Simulation summary

Q: What does ωB97M-V/C-PCM//B3LYP-D4 give for HF2⁻-mediated W–O bond scission in the WO3 model cluster WO2(OH)-OWO2OH in water (2 additional explicit water molecules, 1 M etchant, pathway in which the metal first binds the incoming group) (remark: this method missed its lab check; no saddle was found, so a constrained structure stands in for it; includes the metal's uptake of water; the metal may hold too few waters; forms with a further bridge, which can be much lower, were left out)?
A: The TS3 free energy vs. free reactants (W-O bond rupture, 25 °C) is -104.6 kJ/mol.

Task: estimate the LC-ωPBE-D3(BJ)/SMD//B3LYP-D4 result for the aqueous Ge–Si oxidation reaction between H2O2 and the GeHF2–SiH3 molecular cluster model of SiGe (reactants plus 3 explicit H2O, etchant conc. 1 M, multistep oxidative route) (remark: this method missed its lab check).
Answer: Gibbs energy of the third transition state relative to the separated reactants (Ge-O forms, O-O breaks and 2 H transfers, 25 °C) 109.3 kJ/mol

Q: What does ωB97M-V/C-PCM//B3LYP-D4 give for the aqueous Ge(OH)F2-OSiH3 + H3PO4 reaction (Ge–O cleavage, SiGe oxide cluster model) (3 extra explicit H2O, [etchant] = 1 M, associative pathway) (remark: this method missed its lab check; in ωB97M-V/SMD it lies below a neighboring minimum, so is no barrier from that side)?
A: The relative Gibbs energy of the third transition state (hydrogen transfer, 25 °C, separated reactants = 0) is -20.7 kJ/mol and the Gibbs free energy of the fourth transition state (H transfer) relative to the separated reactants at 25 °C is -4.6 kJ/mol.

Q: What does PBE0-D3(BJ)/SMD//B3LYP-D4 give for the aqueous cleavage of the Si-N bond of SiF2-NH in the ring SiF2NH(SiH2NH)3 (a cluster model of silicon nitride) by HF with H3O⁺ (3 further explicit waters, etchant at 1 mol/L, its parts already together, associative path) (remark: this method missed its lab check; no saddle was found, so a constrained structure stands in for it)?
A: The TS3 free energy vs. free reactants (Si-N bond rupture, 25 °C) is 4.8 kJ/mol.

Task: estimate the LC-ωPBE-D3(BJ)/SMD//B3LYP-D4 result for the aqueous cleavage of the Si-N bond of SiF2-NH in the ring SiF2NH(SiH2NH) (a cluster model of silicon nitride) by F⁻ (3 further explicit waters, etchant at 1 mol/L, associative path) (remark: this method missed its lab check; no saddle was found, so a constrained structure stands in for it).
Answer: TS3 free energy vs. free reactants (Si-N bond rupture, 25 °C) 8.9 kJ/mol

Q: What does ωB97M-V/C-PCM//B3LYP-D4 give for HF-mediated Si–N bond cleavage in the Si(NH2)(OH)2-N(SiH3)2 cluster model of SiN_x in water (3 extra explicit H2O, [etchant] = 1 M, associative pathway) (remark: this method missed its lab check; in ωB97M-V/SMD it lies below a neighboring minimum, so is no barrier from that side)?
A: The relative Gibbs energy of the third transition state (hydrogen transfer, 25 °C, separated reactants = 0) is 43.3 kJ/mol.